Task: estimate the r²SCAN+rVV10 result for pseudomorphic Au/Fe(100) (film thickness 1 ML).
Answer: E_vac − EF 4.96 eV, d_min between first-ML atoms and substrate Fe 2.70 Å, net Bader charge per atom of the first layer -0.38 e, size of the outermost atomic layer's Hirshfeld spin moment, per atom 0.08 μ_B and d-band center of the top layer relative to the Fermi level -4.19 eV

Q: What does r2SCAN give for an O atom (bonded to 1 In and 2 Zn; 3.54 Å from the defect) at an O vacancy holding one H (charge -1; as H on metal; the missing O was bonded to 2 In and 1 Zn; nearest metals In at 1.4 Å, In at 2.4 Å, Zn at 2.6 Å, Ga at 3.1 Å and In at 3.7 Å) in a-InGaZnO4 at a low density of 4.75 g/cm³ (remark: not checked against measurements; a learned potential made the glass; metals trap two of the electrons, and in HSE06 such forms are almost never as stable as charge +1; without the cell's charged background, about 0.2 eV higher per unit of positive charge; with the core hole its sign may differ)?
A: The ΔEB(O 1s, initial state) with respect to the pristine-film O average is -0.61 eV and the initial-state O 1s core-level binding energy shift relative to the same atom in the defect-free structure is -0.08 eV.

Task: estimate the G₀W₀@r²SCAN + r²SCAN+rVV10 relaxation energies result for a Ru_Hf center in 1T-HfS2 (P-3m1, #164) (remark: less sure for a partly filled d or f shell; a doubtful quasiparticle; not converged with the cell's size; not checked against measurements).
Answer: (-1/-2) thermodynamic transition level above the valence band edge 1.45 eV

Q: What does r²SCAN+rVV10 give for hydroxylated bixbyite In2O3(111), with 3.4 bridging OH per nm², after replacing 3.4 OH per nm² by Cl (surface unit cell of 1.78 nm²)?
A: The vacuum potential energy step change from the unmodified surface, relative to the deep-slab potential is 1.72 eV.

Q: What does LC-ωPBE-D3(BJ)/SMD//B3LYP-D4 with no outer waters and a literature proton hydration energy give for the aqueous equilibrium [PtCl(H2O)3]⁺ ⇌ [PtCl(OH)(H2O)2] + H⁺ (remark: the same calculation in ωB97M-V/SMD missed its lab check; the method's mean absolute error on like measurements is 4.1 log units)?
A: The acid dissociation constant (pKa) at 25 °C is 2.3.

Q: What does LDA give for B-substituted wurtzite AlN (8.33% cation-site substitution) ((0001) film, εxx = εyy = 0%, single SQS cell (Al44B4N48)) (remark: not checked against measurements)?
A: The longitudinal sound velocity v33^D is 11.09 km s⁻¹.

Task: estimate the ωB97X-D3(BJ) result for the transition state of the gas-phase silylation Rh(acac)3 + SiH4 → Rh(SiH3)(acac)2 + Hacac (singlet path; Hacac: acetylacetone (enol), acac: acetylacetonate).
Answer: incipient H–O bond distance 1.46 Å and MBO(H···O) for the bond being formed 0.27

Task: estimate the r²SCAN+rVV10 result for a free-standing (001) film of 8 cation layers cut from polar orthorhombic (Pca21) ZrO2 (polar axis c, with 1 × (F⁻ added on the positive face and O replaced by F on the negative face) per 27 Å² cell) (remark: not checked against measurements).
Answer: mean cation–O bond length for 4-coordinate O on the positively polarized surface 2.20 Å and average Bader charge on O atoms bonded to 4 cations at the positively polarized surface -1.36 e

Q: What does r²SCAN ΔSCF on r²SCAN+rVV10 geometries give for a surface Ru atom (bonded to 9 Ru, and to F of the adsorbate; level with the adsorbate-free surface's top heavy atom; one of 4 alike) beside intact adsorbed WF6 on bare Ru(0001) surface (θ = 0.99 nm⁻²) (remark: its lab check passed, but had no case like this)?
A: The Ru 3d5/2 core-electron binding energy (CEBE) from EF on a scale anchored to one measured line is 279.78 eV, the Ru 3d5/2 relative binding energy (substrate line set to zero) is -0.21 eV, the Ru 3d5/2 XPS shift due to initial-state effects, measured from the substrate's own peak is -0.14 eV and the final-state (screening) contribution to the Ru 3d5/2 binding energy shift from the substrate line is -0.07 eV.

Q: What does RPBE//r²SCAN+rVV10 give for the etch step (*O)2SiF2 + H2O(g) → (*O)SiF2(OH) + *OH (H2O breaking the Si-O back bond) on amorphous SiO2 with a surface F coverage of 4.1 nm⁻² (fourfold-coordinated Si, initially 1.56/1.58 Å from its F neighbors and 1.60/1.61 Å from its O neighbors, 1.61 Å bond dissociates, 1.45 nm² simulation cell) (remark: r2SCAN+rVV10 missed its lab check on barriers; one patch of a glass that a learned potential made; one site of one small amorphous model; the surface is metastable, as it has a lower form)?
A: The activation barrier relative to the adsorbed reactants is 1.06 eV, the TS energy relative to isolated reactants is 1.20 eV, the Ea (reverse) is 0.93 eV and the ΔE‡_overall (maximum of Ej − Ei with state j after state i) is 1.20 eV.

Task: estimate the r²SCAN with spin–orbit coupling result for rock-salt HgTe (Fm-3m) (r2SCAN structure) (remark: without dispersion, so weakly bound layers or chains may lie too far apart; the lattice has imaginary phonons at 295 K in one or more functionals).
Answer: ⟨vF⟩ 9.23 ×10⁵ m/s

Q: What does DD-PBE0 give for O at an interstitial site in amorphous In-Zn oxide (In:Zn = 5:1 at. ratio) (averaged over sites) (remark: a learned potential made the glass; not checked against measurements, and a related check on crystals missed)?
A: The (0/-2) thermodynamic transition level below the conduction band edge is 0.70 eV and the (0/-2) thermodynamic transition level above the valence band edge is 1.80 eV.

Q: What does ωB97M-V/C-PCM//B3LYP-D4 give for the aqueous oxidation of the In-N bond of In(OH)2(H2O)-NH2 (a cluster model of InN) by Br2 (3 further explicit waters, etchant at 1 mol/L, multistep oxidation) (remark: this method missed its lab check; no saddle was found, so a constrained structure stands in for it; includes the metal's uptake of water; the metal may hold too few waters)?
A: The ΔG of TS1 for N-Br bond formation at 25 °C with respect to the separate reactants is 51.5 kJ/mol.

Task: estimate the rev-vdW-DF2 result for the reaction Al(iPr-amd)I2* → AlI2* + iPr-amd* on Al/Co-terminated CoAl(110) (iPr-amd: N,N'-diisopropylacetamidinate) (remark: this method puts whole depositions too far uphill; an adsorbate has partly split; a bond is so stretched that an adsorbate may be little more than its pieces).
Answer: reaction energy at infinite separation of the adsorbed species 0.88 eV

Task: estimate the PBEsol result for vacancy-compensated In-doped HfO2 (monoclinic, P21/c) with 6.25% In on cation sites and 1.56% vacancies on O sites (lattice-matched to the polar phase's (001) plane under +2% biaxial strain, own minimum-energy orientation, cation disorder from a single Hf30In2O63 SQS) (remark: not checked against measurements).
Answer: average clamped static dielectric constant 17.9, clamped out-of-plane static permittivity, with the long and twofold axes both in the film plane 20.3, average high-frequency dielectric constant ε∞ 4.90, minimum principal static dielectric constant (clamped, constant strain) 15.1, middle eigenvalue of the static dielectric tensor at fixed strain 18.4 and highest principal static relative permittivity at constant strain 20.4

Task: estimate the ωB97M-V//r²SCAN+rVV10 result for the N2H4/Si(100) adsorption system, bare p(2×2) substrate with buckled dimers (non-dissociative adsorption, θ = 0.85 nm⁻²) (remark: the same calculation in r2SCAN+rVV10 missed its lab check; at best metastable, as a reacted form is lower in r2SCAN+rVV10).
Answer: adsorption energy E_ads (negative = exothermic) -1.92 eV

Q: What does transition-state theory with Eckart tunneling on r²SCAN-D4//ωB97X-D3(BJ) give for the gas-phase reaction MoOF4 + Si(NH2)(OSiH3)3 → Mo(OSi(OSiH3)3)(NH2)F4 (second reactant: a molecular model of an amino group on oxide; surface modeled: silicon oxynitride) (remark: not checked against measurements)?
A: The log10 k at 100 °C (high-pressure limit, k in cm³ molecule⁻¹ s⁻¹) is -26.7, the log10 k at 200 °C (high-pressure limit, k in cm³ molecule⁻¹ s⁻¹) is -24.5, the log10 k at 300 °C (high-pressure limit, k in cm³ molecule⁻¹ s⁻¹) is -23.1 and the log10 k at 400 °C (high-pressure limit, k in cm³ molecule⁻¹ s⁻¹) is -22.1.

Task: estimate the r²SCAN-D4//ωB97X-D3(BJ) result for the gas-phase dissociative ionization e⁻ + ZnEt(SiMe3) → Zn(SiMe3)⁺ + C2H5 + 2 e⁻ (remark: not checked against measurements).
Answer: thermodynamic threshold energy at 0 K 8.51 eV

Q: What does r²SCAN-D4//ωB97X-D3(BJ) give for the gas-phase dissociative electron attachment e⁻ + Ru(EtCp)Et(CO) → Ru(EtCp)(CO) + C2H5⁻ (remark: not checked against measurements)?
A: The thermodynamic threshold energy at 0 K is 3.26 eV.

Task: estimate the HSE06 on r²SCAN geometries result for an O atom (bonded to 2 Ga and 1 Zn; 3.96 Å from the defect) at an O vacancy (charge 0; the missing O was bonded to 2 In and 1 Ga; nearest metals In at 2.2 Å, In at 2.3 Å, Ga at 2.9 Å, In at 3.0 Å and Zn at 3.4 Å) in In-Ga-Zn oxide (amorphous, 2:3:1 metal atomic ratio) (remark: such values missed their lab check; a learned potential made the glass; it may ionize in a larger cell).
Answer: ¹⁷O quadrupole coupling constant (C_Q) 6.40 MHz

Task: estimate the optB88-vdW//rev-vdW-DF2 result for surface-bound CH3NH on silicon-terminated tetragonal MoSi2(112) (remark: the same calculation in rev-vdW-DF2 missed its lab check).
Answer: formation energy relative to CH4(g), NH3(g) and H2(g) -0.22 eV

Task: estimate the LC-ωPBE-D3(BJ)/SMD//B3LYP-D4 result for the aqueous cleavage of the Si-H bond of Si(SiH3)3-H (a cluster model of silicon) by water (helped by HF) (3 further explicit waters, etchant at 1 mol/L, associative path) (remark: this method missed its lab check).
Answer: relative Gibbs energy of the pre-reactive complex (25 °C, separated reactants as zero) 28.8 kJ/mol, G(TS1) − ΣG(isolated reactants) at 25 °C (Si–O bond formation and 2 H transfers) 138.2 kJ/mol, ΔG(separated reactants → intermediate adduct) at 25 °C 132.4 kJ/mol and ΔG of the product complex vs. separated reactants (25 °C) -8.1 kJ/mol

Task: estimate the RPBE result for a single adsorbed platinum atom on a pseudomorphic platinum double layer supported on Ir(111) (remark: not checked against measurements; the added element's arrangement is assumed).
Answer: hopping barrier along the easiest diffusion direction 0.234 eV

Task: estimate the HSE06 result for an O vacancy near the interface of Al2O3 on Al0.25Ga0.75N(0001) (1.1 Å into the amorphous Al2O3 from interface 1, the Ga face, (0001), of Al0.25Ga0.75N against Al2O3, at a site bonded to 2 Al + 1 Ga) (remark: one site in one model; a lower structure may be missing; this method missed its lab check).
Answer: +2/0 trap level above the Al0.25Ga0.75N valence band edge 2.61 eV, Ec − E(+2/0), Al0.25Ga0.75N 1.11 eV, Fermi level above the amorphous Al2O3 VBM at which charge states +2 and 0 have equal formation energy 2.92 eV and depth of the (+2/0) defect level below the conduction band edge of amorphous Al2O3 2.52 eV